Simulation summary

- uncovered (0001) face of cobalt, surface Co atom (bonded to 9 Co, and to 2 C of the adsorbate; 0.2 Å above the adsorbate-free surface's top heavy atom) beside reacted AlEt3 (split into C4H10Al (on Co) and C2H5 (on Co)), at a coverage of 1.19/nm²: PBEsol ΔSCF on r2SCAN+rVV10 geometries (remark: its lab check passed, but had no case like this; its calibration, in a metal, may not carry over; other products may be lower; about the mean of a spin-split line) BE(Co 2p3/2) relative to the Fermi edge with single-line experimental calibration 778.21 eV
- bare CoSi2(111), ending in a Si-Co-Si trilayer, surface Co atom (bonded to 7 Si, and to S of the adsorbate; 0.2 Å below the adsorbate-free surface's top heavy atom) beside intact adsorbed SOCl2, coverage 0.91 per nm²: r2SCAN ΔSCF on r2SCAN+rVV10 geometries (remark: its lab check passed, but had no case like this; its calibration, in a metal, may not carry over; at best metastable, as a reacted form is lower) BE(Co 2p3/2) relative to the Fermi edge with single-line experimental calibration 778.66 eV